[rVV10] mercuric molybdate (I41/a): bulk modulus K = 93 GPa
[MEAM (force field)] MnFe2Ni8 (C2/m): bulk modulus K = 179 GPa